DFT results

With rev-vdW-DF2, we obtain for hexafluorobutadiene adsorbed on bare TiN(100) (adsorbed as the whole molecule, 0.86 per square nanometre) (remark: partly dissociated, with a bond stretched by over 18%; at best metastable, as a reacted form is lower in r2SCAN+rVV10) a minimum C-Ti distance between adsorbate C and surface Ti of 2.27 angstrom.